Calculated properties

When an O atom (bonded to 1 In and 2 Ga at 1.83 to 2.14 Å) (the lower in coupling of 2 such) in amorphous In-Ga-Zn oxide (In:Ga:Zn = 1:2:1) (defect-free, quenched sample 6) is calculated with LAK on r2SCAN geometries (remark: such values missed their lab check; a learned potential made the glass; the sign means little, as η is near 1), the NQCC C_Q for ¹⁷O is -4.36 MHz.
When Y,H-codoped monoclinic HfO₂ (P21/c) with Y on 3.12% of cation sites and H on 1.56% of anion sites (fully relaxed Hf₃₁YO₆₃H supercell, one special quasi-random structure) is calculated with r2SCAN meta-GGA (remark: not checked against measurements), the mean optical dielectric constant is 4.53.
We ran r2SCAN meta-GGA on C_Si near the 4H-SiC(112̄0)/SiO₂ interface (2.0 Å from interface 2 in a-SiO₂, coordinated by 1 C and 3 O) (remark: one site in one model; one charge is only metastable; includes a wider rearrangement of the stack; not converged with the cell's size; its depth differs with its charge; the same calculation in HSE06 missed its lab check) and found that its 0/-1 CTL referenced to the 4H-SiC VBM is 2.68 eV and its -1/-2 CTL referenced to the 4H-SiC VBM is 2.64 eV.
We ran optB88-vdW//rev-vdW-DF2 on HCOOH* dissociation to CHOH* + O* on CH₂CHCH₂/Rh(211) with 2.8 CH₂CHCH₂ species/nm² (surface cell area 1.07 nm²) (remark: not checked against measurements; the layer rearranges into a higher form than its reference, and a lower one may exist) and found that its reaction energy relative to isolated adsorbed species, without coadsorbate interactions is 0.23 eV.
When the aqueous cleavage of the Si-Si bond of Si(OH)-Si at a corner of a ten-atom cage cut from silicon and capped with H, as on a (111) face (a cluster model of silicon) by F⁻ with NH4⁺ (3 further explicit waters, etchant at 1 mol/L, its parts already together, associative path) is calculated with LC-ωPBE-D3(BJ)/SMD//B3LYP-D4 (remark: this method missed its lab check; the change with temperature is unreliable), the log10(k_Eyring/s⁻¹) per bond at 80 °C with 1 mol/L pre-associated etchant is -1.9.
When ZnTe (F-43m) with 6.25% of the Zn atoms replaced by Cu (1.1×10²¹ cm⁻³) (periodically repeated neutral impurity, at the pure host's r2SCAN+rVV10 lattice constants, SOC not included) is calculated with LAK on r2SCAN geometries (remark: not checked against measurements), the Fermi level position below the valence band maximum of the undoped host at the same hole concentration with a jellium background is 0.251 eV.
We ran r2SCAN+rVV10 + harmonic transition-state theory on a V_O defect in the vicinity of the interface between a-Al₂O₃ and the (001) surface of SnO (1.7 Å into the amorphous Al2O3 from interface 1, total charge 0, reaction: the O vacancy + H2 → 2 H on its cations) (remark: one path at one site in one model; only H's modes are counted; no tunnelling; not checked against measurements) and found that its hydrogen/deuterium rate ratio of the forward reaction at 125 °C is 2.8, its hydrogen/deuterium rate ratio of the forward reaction at 400 °C is 2.3, its kr,H/kr,D at 125 °C is 2.5 and its kr,H/kr,D at 400 °C is 1.8.
When the Bi_Y defect in cubic yttria in Ia3̄ (charge state -1, total spin 1/2, Y site with CN = 6 (avg. Y–O 2.28 Å), point group ≈ C3) is calculated with PBEsol on HSE06 geometries (remark: this charge is never the stable one), the N↑ − N↓ summed over all Bi atoms is 0.41 electrons, the N↑ − N↓ summed over all O atoms is 0.46 electrons and the N↑ − N↓ summed over all Y atoms is 0.13 electrons.
When Ar-doped Σ13 (320)[001] symmetric tilt grain boundary in fcc Cu (energetically preferred site, 0.69 nm² of boundary area per solute atom) is calculated with r2SCAN meta-GGA, the shortest Ar-Cu distance from the solute is 2.70 Å, the Bader charge of the Ar solute is -0.12 e and the Voronoi cell volume of the Ar solute is 16.3 Å³.
When the reaction of SnClF with HF to form SnF₂ and HCl in the gas phase is calculated with transition-state theory with Eckart tunneling on PW6B95-D3(BJ)//ωB97X-D3(BJ) (remark: the same calculation in ωB97M-V missed its lab check on rates; overstated, as the saddle lies below the reactants), the base-10 logarithm of the limiting high-pressure rate constant k∞ in cm³ molecule⁻¹ s⁻¹ at 100 °C is -12.9, the base-10 logarithm of the limiting high-pressure rate constant k∞ in cm³ molecule⁻¹ s⁻¹ at 200 °C is -12.8, the base-10 logarithm of the limiting high-pressure rate constant k∞ in cm³ molecule⁻¹ s⁻¹ at 300 °C is -12.8 and the base-10 logarithm of the limiting high-pressure rate constant k∞ in cm³ molecule⁻¹ s⁻¹ at 400 °C is -12.8.
When a Ga atom (with a share of the trapped electrons; neighbours O at 1.87, 1.91 and 1.94 Å; nearest metal Zn at 2.46 Å; 1.51 Å from the defect) at an O vacancy with one H 2.1 Å away (charge -1; as H on metal; the missing O was bonded to 1 Ga and 3 Zn; the metals nearest to the vacant site are Ga at 1.5 Å, Zn at 1.7 Å, Zn at 1.8 Å, Zn at 2.0 Å and Zn at 3.3 Å) in amorphous multicomponent oxide with In, Ga and Zn cations in a mole ratio of 1:1:2 is calculated with HSE06 ΔSCF on r2SCAN geometries (remark: not checked against measurements; a learned potential made the glass; it may ionize in a larger cell; metals trap two of the electrons, and in HSE06 such forms are almost never as stable as charge +1; without the cell's charged background, about 0.2 eV higher per unit of positive charge), the EB(Ga 2p) − ⟨EB(Ga 2p, defect-free film)⟩ is -0.71 eV.
When a neutral C atom on Si's site in clean Si(001)-2×1, strained by +3.0% in its plane (2.51 nm² supercell) is calculated with rev-vdW-DF2//r2SCAN+rVV10 (remark: r2SCAN+rVV10 missed its lab check; a bare dimer is flat rather than buckled in some state; on this stretched face a flat dimer may be lower), the E_seg (9th → 6th atomic layer), negative when favorable is -0.05 eV.
When an N atom (in a molecule with no bond to the surface; bonded to 2 C and Ta; one of 5 alike) of intact adsorbed Ta(NMe2)5 on OH-terminated α-cristobalite SiO₂(101) bearing 4.9 single Si–OH groups per square nanometer (adsorption density 0.61 nm⁻²) is calculated with PBEsol ΔSCF on r2SCAN+rVV10 geometries (remark: not checked against measurements; at best metastable, as a reacted form is lower), the shift of the N 1s binding energy relative to N bonded to 2 C and Ta in gaseous Ta(NMe2)5, mean over 5 alike atoms is -0.03 eV.
We ran HISS on the Cr_La defect in A-type lanthana (net spin moment: 1 μB for charge +2, 2 μB for charge +1) (remark: the host also self-traps holes; such values missed their lab check) and found that its E_abs for hole photoemission to the valence band from q = +2 (vertical) is 2.78 eV.
When a CuInP2S6-type monolayer of AgLaP2Se6 (relaxed from a polar start, dipole pointing down) is calculated with DFT-LDA (remark: not checked against measurements), the VBM relative to the vacuum level above is -5.983 eV and the conduction band minimum relative to the top vacuum level is -4.415 eV.
When a neutral Al atom on Si's site in clean Si(001)-2×1 with +3.0% in-plane biaxial strain (2.51 nm² surface cell) is calculated with r2SCAN+rVV10 (remark: a bare dimer is flat rather than buckled in some state; a structure isn't fully relaxed; includes a rearrangement of the surface; on this stretched face a flat dimer may be lower; the reference has a trapped carrier, so it depends on that one's depth), the average length of the Al–host bonds in the third atomic layer, directly beneath a dimer row is 2.62 Å.